Within r2SCAN+rVV10, the band of the rock of CH3 bonded to In (the higher in wavenumber of 2 such; one mode per cell) at the reacting site after the step InMe3 → InMe2* + Me* on adsorbate-free Ru(0001) (1.0 nm² supercell) (remark: not checked against measurements; the product may have lower forms) is found to have a surface-normal component of the infrared intensity per cell of 30 km/mol.
the reaction Al(iPr-amd)I2* → Al(iPr-amd)I* + I* on Al/Cu-terminated η2-CuAl(001) (axes b < c < a) (iPr-amd: N,N'-diisopropylacetamidinate) was studied in optB88-vdW//rev-vdW-DF2 (remark: this method puts whole depositions too far uphill), where its energy change of the surface reaction, each species adsorbed on its own equals -0.55 eV.
F on C's site next to Si on C's site in 4H-SiC (P63mc) (in its lowest form at each charge) was studied in HSE06 (remark: not checked against measurements), where its hydrostatic strain-induced shift in formation energy for charge state q = 0 at ΔV/V = -1.5% equals 441 meV, its hydrostatic strain-induced shift in formation energy for charge state q = 0 at ΔV/V = +1.5% equals -438 meV, its strain-induced shift in formation energy under -2% in-plane biaxial strain on (001), charge state q = 0 equals 552 meV, its E_form(ε = -1%) − E_form(ε = 0), uniaxial σ ∥ [100], q = 0, lowest-energy orientation equals -20 meV and its E_form(ε = +1%) − E_form(ε = 0), uniaxial σ ∥ [100], q = 0, lowest-energy orientation equals -212 meV.
A C atom (in C4H12NO3Si; bonded to 3 H and Si) of the adsorbed product of the step O-SiMe2(NMe2)* + O3 → O-SiMe(NMe2)(OOOMe)* (earlier: SiMe2(NMe2)2 binds at O-H and loses NMe2 as HNMe2) on α-cristobalite SiO2(101) surface with 4.9 single silanol groups per nm² (adsorbed at a surface density of 0.61 × 10¹⁴ per cm²) was studied in PBEsol ΔSCF on r2SCAN+rVV10 geometries (remark: not checked against measurements; the product may have lower forms), where its C 1s XPS chemical shift vs. C bonded to 3 H and one Si in gas-phase BDMADMS equals 0.20 eV.
Within r2SCAN+rVV10, the band of the antisymmetric Si-C stretch of CH3 bonded to Si (mixed with the rock of CH3 bonded to Si; one mode per cell) at the reacting site after the step SiMe3(NMe2) → SiMe3* + NMe2* on bare Cu(110) (1.1 nm² cell) (remark: such values missed their lab check in r2SCAN+rVV10; the product may have lower forms) is found to have a harmonic frequency of 670 cm^-1.
Within RPBE on r2SCAN geometries, solute Ca atoms in rhodium aluminide (RhAl) (Pm-3m, No. 221) (Δμi ≤ 0 and vacancy E_f ≥ 0 as the only bounds on the rich limits, no limits from other compounds) (remark: the same calculation in r2SCAN missed its lab check; may not be converged with the cell's size; this route is in doubt) is found to have an equilibrium activation energy for diffusion by the Rh vacancy mechanism, relative to its most stable site (Rh-rich limit) of 8.20 eV and an equilibrium activation energy for diffusion by the Rh vacancy mechanism, relative to its most stable site (Al-rich limit) of 3.44 eV.
Within PBEsol ΔSCF on r2SCAN+rVV10 geometries, a surface Al atom (bonded to F and 3 O; 1.6 Å below the adsorbate-free surface's top heavy atom) beside intact adsorbed H2O2 on amorphous Al2O3 with a surface fluorine density of 7.2 nm⁻² (adsorbed at a surface density of 0.90 × 10¹⁴ per cm²) (remark: its lab check passed, but had no case like this; one small patch, and a learned potential made the glass; the surface is metastable, as it has a lower form; a bond of the surface opens) is found to have an Al 2p3/2 chemical shift referenced to the substrate's own Al 2p3/2 line of -0.10 eV.
Within HSE06//r2SCAN+rVV10, the removal of one surface atom as SiF3(g) on Si(100)-p(2×2) + 13.5 F/nm², adsorbed on the bare buckled-dimer surface (surface unit cell of 1.18 nm²) (remark: not checked against measurements; a rebuilt layer, which a real surface needn't reach; an upper bound) is found to have a ΔE_rem (minimum over sites found, any ligands supplied by the surface) of 2.71 eV.
Within r2SCAN+rVV10//rev-vdW-DF2, Ni(dmap) adsorbed on Al-terminated Ni2Al3(10-11) (dmap: 1-dimethylamino-2-propoxide) (remark: the same calculation in rev-vdW-DF2 missed its lab check) is found to have a ΔE_form, energy zero set by solid Ni and CH4, H2O, NH3 and H2 gases of 2.18 eV.
An ordered monolayer of the phosphonic acid C12H11O3P (R-PO(OH)2 → RPO3H* + ½ H2, R = biphenyl-4-yl) on bare Ag(111) was studied in BEEF-vdW on rev-vdW-DF2 geometries (remark: this kind of calculation missed its lab check), where its surface coverage that minimizes the energy per molecule (out of 3.47, 3.97 and 4.63) equals 3.47 molecules/nm².
Zn-substituted polar orthorhombic Hf0.5Zr0.5O2 with Zn on 3.12% of cation sites and 1.56% of the O sites vacant to compensate it (ε = +2% (biaxial), (111) film, Zr16Hf15ZnO63 SQS supercell, uniform P reversal, oxygen moving across the cation planes via a Pbcm structure) was studied in r2SCAN+rVV10, where its average displacement of the anions with respect to the cations equals 0.760 Å and its effective charge per anion over the polarization reversal path equals -2.01 e.
Within binary-encounter-Bethe (BEB) theory on G0W0 levels//ωB97X-D3(BJ), gaseous Zn(NMe2) (name: (dimethylamido)zinc) (remark: not checked against measurements) is found to have a total electron-impact ionization cross section Q_ion(8 eV) of 0.0470 Å², a total electron-impact ionization cross section Q_ion(10 eV) of 0.679 Å², a total electron-impact ionization cross section Q_ion(12 eV) of 1.32 Å², a total electron-impact ionization cross section Q_ion(15 eV) of 2.52 Å², a total electron-impact ionization cross section Q_ion(20 eV) of 4.93 Å² and a total electron-impact ionization cross section Q_ion(30 eV) of 8.40 Å².
Within HSE06-D3//r2SCAN+rVV10, BCl3(ads) on bare monoclinic-phase ZrO2(001) (0.93 intact molecules per nm²) (remark: not checked against measurements; the surface is metastable, as it has a lower form; at best metastable, as a reacted form is lower in r2SCAN+rVV10; a bond of the surface opens) is found to have an adsorption energy, defined as E(adsorbate/surface) − E(surface) − E(free adsorbate) of -3.24 eV.
W_Ga in monoclinic gallia (charge 0, spin 3/2, on the Ga site with 6 O at a mean 2.00 Å, about Cs symmetry, nucleus: Ga with 4 O at 1.83 to 1.86 Å, 3.36 Å from the atom with the most spin, mean of 2 alike) was studied in HSE06 (remark: the isotropic part lacks core polarization), where its smallest-magnitude principal value of the ⁶⁹Ga hyperfine tensor equals 23.7 MHz, its middle principal value of A(⁶⁹Ga) by magnitude equals 23.8 MHz and its largest-magnitude principal value of the ⁶⁹Ga hyperfine tensor equals 26.4 MHz.
Al(N(CH3)2)3 adsorbed on Al/Sc-terminated Al3Sc(111) precovered with 2.5 (Cp) per nm² (2.03 nm² surface supercell) was studied in r2SCAN+rVV10//rev-vdW-DF2 (remark: the same calculation in rev-vdW-DF2 missed its lab check on clean surfaces; the surface itself rearranges), where its energy of adsorption (negative = exothermic) equals -1.18 eV and its change in adsorbate binding energy from the clean surface (positive = weakened, negative = strengthened) equals 0.95 eV.
Within CCSD(T)//ωB97X-D3(BJ), the gas-phase dissociative electron attachment e⁻ + AlMe2(NHtBu) → AlMe(NHtBu) + CH3⁻ (remark: not checked against measurements) is found to have a thermochemical reaction threshold ΔE(0 K) of 3.50 eV.
Within r2SCAN, the Ge_Al–Li_Al complex in wurtzite aluminium nitride (P63mc, No. 186) (charge-state-specific ground-state geometry) (remark: the spin is unsure; its two charges lie on unlike sites or axes; not checked against measurements) is found to have a (+1/0) charge transition level above the VBM of 0.22 eV, a d(ET − EV)/dp, +1/0 level of -6 meV/GPa and a pressure coefficient of EC − ε(+1/0) of 48 meV/GPa.
Within PBEsol at r2SCAN's lattice, Mn on Ga's site next to interstitial Be in wurtzite GaN (P63mc) (charge +1, Cs symmetry, local vibrational mode: the 2nd highest of 7) is found to have a harmonic vibrational frequency of 775 cm^-1.
Within harmonic transition-state theory on RPBE//rev-vdW-DF2, the reaction Al(C2H5)2(hfac)* → Al(C2H5)(hfac)* + C2H5* on Al/Cu-terminated θ-CuAl2(101) (hfac: hexafluoroacetylacetonate) (remark: an earlier saddle may be higher; further bonds break past the saddle; the reactant is unbound in this method, so this means little) is found to have a 200 °C forward rate constant, log10(k/s⁻¹) of 11.1, a 300 °C forward rate constant, log10(k/s⁻¹) of 11.5 and a 400 °C forward rate constant, log10(k/s⁻¹) of 11.8.
The removal of one surface atom as HfF4(g) on initially bare HfN(100), after adsorbing 4.9 F per nm² (0.81 nm² cell) was studied in rev-vdW-DF2//r2SCAN+rVV10 (remark: not checked against measurements; an upper bound; r2SCAN+rVV10's magnetism here may be an artefact), where its ΔE_rem (minimum over sites found, any ligands supplied by the surface) equals 5.41 eV.
An ordered monolayer of the amine C8H19N (R-NH2 → RNH2*, R = octyl) on bare Ti(0001) substrate was studied in r2SCAN+rVV10 on rev-vdW-DF2 geometries (remark: this kind of calculation missed its lab check; r2SCAN+rVV10's magnetism here may be an artefact; at one density or more, without spin, though the layer may be magnetic), where its surface coverage that minimizes the energy per molecule (out of 3.85, 4.49 and 5.39) equals 3.85 molecules/nm².
Within PBE0-D3(BJ)/SMD//B3LYP-D4, the aqueous cleavage of the Si-O bond of Si(OH)F2-OH by HF with H3O⁺ (3 further explicit waters, etchant at 1 mol/L, its parts already together, associative path) (remark: this method missed its lab check) is found to have a Gibbs energy ΔG of the post-reactive complex relative to the reactants at infinite separation (25 °C) of 10.5 kJ/mol.
the aqueous reaction S(O)2(OH)(OOH) + SiH(OSiH3)3 → H2SO4 + Si(OH)(OSiH3)3 (undissociated molecules at 1 mol/L in pure water, no explicit solvent) was studied in r2SCAN-D4/SMD//B3LYP-D4 (remark: checked against only a few measurements), where its Gibbs free energy of reaction at 25 °C equals -455.8 kJ/mol.
Within HSE06 ΔSCF on r2SCAN+rVV10 geometries, an As atom (bonded to 3 H, and to Hf of the surface) of intact adsorbed AsH3 on hydroxylated monoclinic HfO2 (001) facet with 7.6 μ-OH groups per nm² (adsorbed at a surface density of 0.95 × 10¹⁴ per cm²) (remark: not checked against measurements) is found to have an As 3d5/2 binding energy shift relative to As bonded to 3 H in gas-phase AsH3 of -0.74 eV.
H2* → 2 H* on EtCp-precovered Ir(211) (2.2 EtCp/nm²) (1.82 nm² surface supercell) was studied in rev-vdW-DF2 (remark: this method missed its lab check on clean surfaces' barriers; the saddle is mainly another motion than the bond's breaking), where its Ea from the adsorbed reactant equals 0.06 eV and its transition-state energy relative to the separately adsorbed products equals 1.26 eV.
the transition state of the gas-phase protolysis MoHCp(CO)3 + N2H4 → Mo(NH2NH)Cp(CO)3 + H2 (on the singlet surface) was studied in ωB97X-D3(BJ), where its imaginary frequency magnitude equals 829 cm^-1, its bond length d_Mo–H of the additional bond between the two reacting species equals 1.86 Å, its Mo-H Mayer bond order (extra bond between the reactants) equals 0.24 and its net charge of the first reactant fragment from Hirshfeld population analysis equals 0.04 e.
B_N in boron nitride (BN) (F-43m, No. 216) (charge 0, spin 1, about Cs symmetry, nucleus: B with 3 N at 1.55 to 1.58 Å and 1 B at 1.59 Å, 1.59 Å from the atom with the most spin) was studied in HSE06 (remark: the ground state is unsure), where its e²qQ/h for ¹¹B equals -2.25 MHz, its quadrupolar asymmetry parameter ηQ equals 0.13, its spin density integrated over the atom's Voronoi cell equals 0.018 electrons and its Ns↑ − Ns↓ in the atom's PAW sphere equals -0.002 electrons.
Within scalar-relativistic LDA, an isolated neutral La–Re atom pair (lowest electronic state found, relative to the separated-atom limit) (remark: not checked against measurements) is found to have an energy relative to the separated atoms at R = 0.4 Å of 8826.2 eV, an energy relative to the separated atoms at R = 0.45 Å of 6118.9 eV, an energy relative to the separated atoms at R = 0.5 Å of 4392.6 eV, an energy relative to the separated atoms at R = 0.6 Å of 2407.3 eV, an energy relative to the separated atoms at R = 0.7 Å of 1372.9 eV and an energy relative to the separated atoms at R = 0.8 Å of 810.3 eV.
Within r2SCAN ΔSCF, a metal with a share of the trapped electrons at an O vacancy holding one H (charge -1; with two electrons trapped on metals) in amorphous InGaZnO_x (In/Ga/Zn molar ratio 3/1/1) (remark: not checked against measurements; a learned potential made the glass; without the cell's charged background, about 0.2 eV higher per unit of positive charge; most sites may ionize in a larger cell; some sites include a lasting rearrangement of the glass; most sites are probably less stable than at charge +1) is found to have a mean Zn 2p core-level binding-energy shift over 5 Zn sites (relative to the Zn mean in the defect-free film) of 0.06 eV, a lowest shift in Zn 2p core-electron binding energy (ΔCEBE) among 5 zinc sites, measured from the zinc mean in the defect-free film of -0.09 eV and a Zn 2p core-level binding energy shift relative to the Zn average in the defect-free film (maximum over 5 sites where the atom is Zn) of 0.27 eV.
Within RPBE//r2SCAN+rVV10, the reaction In(CH3)3(g) → In(CH3)2* + CH3* (dissociative adsorption) at the two atoms of one dimer (bare As and bare As) on clean GaAs(001)-c(4×4)β surface (mid-block dimer, 1.28 nm² periodic cell) (remark: not checked against measurements) is found to have a reactant adsorption energy (negative if bound) of 0.20 eV and an overall reaction energy, from the separated reactants to the product of -0.13 eV.
Within HISS, H interstitial in amorphous In-Ga-Sn-O (In:Ga:Sn = 1:1:1) (averaged across sites) (remark: a learned potential made the glass; not checked against measurements) is found to have a charge transition level ε(+1/-1) below the CBM with the -1 state restricted to the hydride of -0.85 eV.
Within PW6B95-D3(BJ)//ωB97X-D3(BJ), the post-reactive complex in the gas-phase reaction of RuH(O)F3 with H2 to give RuH2(O)F2 and HF (spin-zero state) (remark: not checked against measurements; a species has a lower, rearranged form) is found to have a H(298 K) − ΣH(free reactants, 298 K) of -71.3 kJ/mol.